Calculated properties

Q: What does HSE06 give for the (11-20) surface of Y2CS (P63/mmc) (5.5 Å film)?
A: The ionisation energy is 3.52 eV.

Q: What does r2SCAN give for the (010) surface of MgCu2In2S5 (No. 8) (3.9 Å film)?
A: The ionisation energy is 5.29 eV.

Task: estimate the PBEsol result for Cu4As (No. 87).
Answer: atomic volume 12.3 Å³/atom

Q: What does PBEsol give for a neutral vacancy on the In sublattice (site 1 of 3) in YSc3In3N7 (No. 8) (42-atom cell) (remark: doubtful: the moment doesn't fit the electron count, so bands are partly filled on this k-mesh)?
A: The total spin moment per cell is 0.684 μ_B and the maximum site-projected spin moment is 0.068 μ_B.

Q: What does r²SCAN+rVV10+SOC give for Pb substituting for Al in Ti5ZnAl2 (C2/m) (1 in 8)?
A: The electronic density of states near the Fermi level (within about 0.4 eV) is 0.959 states/eV per atom.

Q: What does r2SCAN give for Be on the Ge site in D019 Mn3Ge (1 in 6)?
A: The electronic density of states near the Fermi level (within about 0.4 eV) is 0.689 states/eV per atom, the spin polarization ratio near the Fermi energy is -34.71 %, the total spin moment per cell is 60.9 μ_B and the maximum site-projected spin moment is 3.506 μ_B.

Task: estimate the PBEsol result for Cs2YbBr4 (No. 139).
Answer: θ_D^el 127.0 K

Task: estimate the AM05 result for Y3Sc2In2N7 (Imm2).
Answer: calculated widest gap in the density of states around E_F 0.695 eV and calculated highest occupied to lowest unoccupied eigenvalue gap 0.695 eV